Crystal	Symmetry	Case	Functional	Substitutional energy [eV]
Ca4Ag3Ge	#166	silicon incorporated on the germanium sublattice (Si_{Ge}), site fraction 1/4	r2SCAN meta-GGA	0.5